Calculated properties

r2SCAN+rVV10 run on WO3 in the amorphous state, reaction W-O + HCl → W-Cl + H-O of one molecule with one W-O bond, at one 1.76 Å bond picked for a low product, with the attacked W bonded to 5 O, and the leaving O to 2 W at an angle of 126° to the bond (remark: a learned potential made the glass; its cells are open ones, with large voids; the molecule splits at another bond first) finished: zero-point correction to the reaction energy (from the free gas and the empty glass) = 0.15 eV
r2SCAN+rVV10 run on hydroxylated monoclinic ZrO2 (-111) with a bridging OH density of 4.5 nm⁻², reaction O-H* + AlCl3 → O-AlCl2* + HCl (first ligand exchange), 1.33 nm² cell finished: zero-point correction to the reaction energy (from the separated reactants to the separated products) = -0.10 eV
r2SCAN+rVV10 run on mono-H-terminated Ge(110), one H per top-layer Ge, etch step (*Ge)(*GeH)2GeF + F(g) → (*GeH)2GeF2 + *Ge• (F• breaking the Ge-Ge back bond), 1.36 nm² cell finished: zero-point correction to the reaction energy (from the separated reactants to the product) = 0.05 eV
r2SCAN+rVV10 run on La2Si2O7 in the amorphous state, reaction La-O + HBr → La-Br + H-O of one molecule with one La-O bond, at one 2.41 Å bond picked for a low transition state, with the attacked La bonded to 7 O, and the leaving O to 1 Si and 2 La at angles of 97° and 121° to the bond (remark: a learned potential made the glass; other bonds change too; the molecule falls apart with no barrier; the attacked bond doesn't fully break) finished: zero-point correction to the reaction energy (from the free gas and the empty glass) = 0.16 eV
r2SCAN+rVV10 run on amorphous SnO2, reaction Sn-O + CH3OH → Sn-OCH3 + H-O of one molecule with one Sn-O bond, at one 2.13 Å bond picked as typical, with the attacked Sn bonded to 6 O, and the leaving O to 3 Sn at angles of 99° and 105° to the bond (remark: a learned potential made the glass; other bonds change too; the molecule falls apart with no barrier; the attacked bond doesn't fully break; includes a lasting rearrangement of the glass) finished: zero-point correction to the reaction energy (from the free gas and the empty glass) = 0.13 eV
r2SCAN+rVV10 run on GeSe in the amorphous state, reaction Ge-Ge + HF → Ge-F + H-Ge of one molecule with one Ge-Ge bond, at one 2.53 Å bond picked as typical, with the attacked Ge bonded to 2 Se and 2 Ge, and the leaving Ge to 2 Se and 2 Ge at angles of 95°, 108° and 139° to the bond (remark: a learned potential made the glass; other bonds change too) finished: zero-point correction to the reaction energy (from the free gas and the empty glass) = -0.03 eV
r2SCAN+rVV10 run on β-Si3N4(0001) (NH2: 6.0 nm⁻², NH: 6.0 nm⁻²), etch step (*N)2(*NH)HfF + HCl(g) → (*N)2HfClF···*NH2 (HCl adding across the Hf-N back bond (to *NH); Hf in place of the reacting Si atom; the site also has a dative bond to *NH), 1.50 nm² cell finished: zero-point correction to the reaction energy (from the separated reactants to the product) = 0.19 eV
r2SCAN+rVV10 run on In2O3 in the amorphous state, reaction In-O + HBr → In-Br + H-O of one molecule with one In-O bond, at one 2.23 Å bond picked as typical, with the attacked In bonded to 6 O, and the leaving O to 4 In at angles of 101°, 103° and 114° to the bond (remark: a learned potential made the glass; other bonds change too; the molecule falls apart with no barrier; the attacked bond doesn't fully break; the gap nearly closes, so one determinant may be unreliable) finished: zero-point correction to the reaction energy (from the free gas and the empty glass) = 0.17 eV